Calculated properties

formula & space group & case & functional & remark & result & measured \\
\hline
B2Ba3Hf3O12 & P-62m, No. 189 & - & SevenNet-0 (machine-learned potential) & - & volume 14.6 Å³/atom & - \\
BaCuGaSn2 & I4mm, No. 107 & - & HISS & - & density of states within about 0.2 eV of the Fermi level 0.172 states/eV per atom & - \\
ordered Cd0.5Hg0.5S & P3m1, No. 156 & - & MS2 & - & computed band gap 0.42 eV & - \\
FeGaIrTi & F-43m, No. 216 & - & hybrid DFT (HSE06) & - & volume 13.2 Å³/atom & - \\
Mn2Ni9Pt & P-3m1, No. 164 & - & hybrid DFT (HSE06) & - & volume 12.2 Å³/atom & - \\
HfSi & Cmcm & - & DFT (r2SCAN) & - & energy of formation -0.85 eV/atom & HfSi (Pnma): formation enthalpy -142 kJ/mol (298 K) \\
RuTi5 & P4/mmm, No. 123 & - & DFT (r2SCAN) & - & resistivity times mean free path, ρλ (along c) 17.55 10⁻¹⁶ Ω m² & - \\
AsBa4BiO8 & Cmmm, No. 65 & [100] axis strained uniaxially by -1.5% & HISS+SOC & - & computed band gap 3.05 eV & - \\
Au2K & Imma, No. 74 & - & PET-OMAD-S (machine-learned potential) & without LO-TO splitting & top optical phonon 144 cm-1 & - \\
Al2CO & R-3m, No. 166 & - & WC & doubtful: it includes the strain energy of another functional's geometry & energy relative to the P-4m2 structure -40.66 meV/atom & - \\
Cu2GeS2Te & Imm2, No. 44 & [010] axis strained uniaxially by +2% & DFT (PBEsol) & - & volume 20.5 Å³/atom & - \\
ordered Ga0.4Al0.6P & I-4m2, No. 119 & - & PET-OMat-S+D3(BJ) (machine-learned potential) & - & lowest optical phonon at the zone centre (negative if imaginary) 87.27 cm⁻¹ & - \\
ZrSn2O6 & P-31m & on the lattice of ZrGe2O6 & DFT (PBEsol) & - & lowest optical phonon at the zone centre (negative if imaginary) 54.15 cm⁻¹ & - \\
AlFeMnPt & F-43m, No. 216 & - & hybrid DFT (HSE06) & doubtful: the run may have ended in a false, metastable or unconverged electronic or spin state & volume 14.3 Å³/atom & - \\
Ga2S8Zn5 & I-4m2, No. 119 & - & PET-OMat-S (machine-learned potential) & - & energy of formation -0.76 eV/atom & - \\
In2AlP2As & P3m1 & +0.5% biaxial strain in the (0001) plane & DFT (r2SCAN) & - & lattice constant a 4.143 Å; lattice constant c 10.06 Å; density 4.371 g/cm³; mean distance to the nearest neighbour 2.477 Å; shortest distance from Al to its first shell of neighbours 2.358 Å; longest distance from Al to its first shell of neighbours 2.507 Å & - \\